Formula; System; Method; Remark; Principal ¹¹B hyperfine value (smallest in size) [MHz]; Principal ¹¹B hyperfine value (middle in size) [MHz]; Principal ¹¹B hyperfine value (largest in size) [MHz]; Core-polarization part of the isotropic ¹¹B hyperfine coupling [MHz]
hexagonal boron nitride; boron-boron pair (B_{N}–B_{N}), at the measured lattice, charge +1, spin 1/2, about Cs symmetry, nucleus: B with 2 N at 1.41 to 1.42 Å and 1 B at 1.62 Å, 1.62 Å from the atom with the most spin, mean of 2 alike; HSE06; in a test radical the isotropic part was over 25% off the all-electron value; -9.99; -11.6; -13.6; 1.22